With GGA-PBE, we obtain for yttrium monoaluminate (YAlO3) (I4/mcm) a calculated energy band gap of 3.67 eV.
As measured, unstrained TiO2 (anatase, I41/amd) has a band gap of 3.23 eV. Calculations on anatase (titania) (+1% uniaxial strain along [001]) with GW (G0W0@PBE) yield a calculated energy band gap of 3.71 eV.
With GLLB-SC, we obtain for Pb2OS (P-4m2) a calculated energy band gap of 1.11 eV.
With DFT-LDA, we obtain for Mg2Zn5O7 (R3m) (+1% biaxial strain in the (10-10) plane, other dimensions held) a calculated energy band gap of 0.86 eV.